DFT results

optB88-vdW//rev-vdW-DF2 predicts that CH3CH(CH3)OH adsorbed on Ir(111) precovered with 2.9 PF3 per nm² (1.03 nm² cell) (remark: the same calculation in rev-vdW-DF2 missed its lab check on clean surfaces) has an Ead (negative = bound) of -1.08 eV and a ΔΔE_ads vs. clean surface (positive = weaker binding) of -0.16 eV.